Computed values

- amorphous HfO2 with 6.7 OH per nm², reaction O-H* + benzaldehyde → O-(benzaldehyde·H)*, 1.19 nm² cell: rev-vdW-DF2//r2SCAN+rVV10 (remark: not checked against measurements; one patch of a glass that a learned potential made) ΔE_rxn (separated reactants → adsorbed products) -0.60 eV
- 2×1-reconstructed Si(001) with rebonded SB steps, otherwise H-terminated, reaction C2H2(g) → C2H2* (addition to dangling bonds; one C atom bonds to each site) at the two atoms of the upper terrace's last dimer (bare Si and bare Si), 4.73 nm² cell: r2SCAN+rVV10 (remark: not checked against measurements) energy of reaction, from isolated reactants to product -3.11 eV
- surface reaction AlH3I(ads) + ScI2(ads) → AlH2I(ads) + ScHI2(ads) on Al/Sc-terminated Al3Sc(111): rev-vdW-DF2 (remark: this method puts whole depositions too far uphill; a pose with a barely broken bond is lower) reaction energy with each species adsorbed separately -0.71 eV
- conversion of the ring species cyclo[C(CHCH)CHCHCHCHCH]* to cyclo[C(CHC)CHCHCHCHCH]* with release of H* onto Ru(10-15): RPBE//rev-vdW-DF2 (remark: not checked against measurements) reaction energy with each species adsorbed separately -0.37 eV
- elementary step TiH(NH)F* → TiH(NH)* + F* at the N/Ti-terminated (100) surface of TiN: r2SCAN+rVV10//rev-vdW-DF2 (remark: this method puts whole depositions too far uphill) reaction energy with each species adsorbed separately 1.21 eV
- hydroxylated m-ZrO2(-111) slab carrying 4.5 bridging OH per nm², reaction [C4H9S]* + Ru(tmm)(CO)3 → [C4H9S]Ru(tmm)(CO)2* + CO (Ru(tmm)(CO)3 = tricarbonyl(trimethylenemethane)ruthenium) at a full inhibitor layer of butanethiol (bound by BuSH + OH* → C4H9S* + H2O; 3.0 per nm²), less one molecule per cell,, 1.33 nm² cell: r2SCAN+rVV10 (remark: not checked against measurements) ΔE_rxn (separated reactants → adsorbed products) -0.16 eV, overall reaction energy, separated reactants to separated products -0.03 eV
- splitting of surface-bound Ta(CH3OH)(CH3O)N into surface-bound Ta(CH3O)N and CH3OH on the nitrogen-terminated (10-11) face of the epsilon phase of TaN: optB88-vdW//rev-vdW-DF2 (remark: this method puts whole depositions too far uphill) reaction energy with each species adsorbed separately -0.02 eV
- formation of adsorbed EtCp and SiCl3 from adsorbed cyclo[C(CH2CH3)(SiCl3)CHCHCHCH] on silicon-terminated IrSi(011) (axis convention b < a < c): optB88-vdW//rev-vdW-DF2 (remark: not checked against measurements) reaction energy with each species adsorbed separately -0.86 eV
- the reaction CH3CH2CH3* → CH3CH2CH2* + H* on Hf/N-terminated HfN(100): optB88-vdW//rev-vdW-DF2 (remark: not checked against measurements; the program warned about an electronic state) reaction energy with each species adsorbed separately -0.27 eV
- AlHI* → AlH* + I* on Mo(110): optB88-vdW//rev-vdW-DF2 (remark: this method puts whole depositions too far uphill; an adsorbate has partly split) reaction energy with each species adsorbed separately -0.35 eV
- OH-terminated amorphous Al2O3 (7.2 OH nm⁻²), reaction Mo(MeCp)(CO)2(NO) → Mo(MeCp)(CO)(NO)* + CO (Mo(MeCp)(CO)2(NO) = dicarbonyl(methylcyclopentadienyl)(nitrosyl)molybdenum) at a full inhibitor layer of (dimethylamino)trimethylsilane (bound by SiMe3(NMe2) + H* → SiC3H9* + C2H7N; 2.7 per nm²), 1.11 nm² cell: ωB97M-V//r2SCAN+rVV10 (remark: not checked against measurements; one patch of a glass that a learned potential made; the slab has a lower form) ΔE_rxn (separated reactants → adsorbed products) 0.81 eV, overall reaction energy, separated reactants to separated products 0.49 eV
- Cl-terminated Si0.5Ge0.5(100)-(2×1) (one Cl per dimer atom), reaction AsH3 → AsH2* + H*, 1.22 nm² cell: optB88-vdW//r2SCAN+rVV10 (remark: not checked against measurements; one random arrangement of the alloy) ΔE_rxn (separated reactants → adsorbed products) 0.21 eV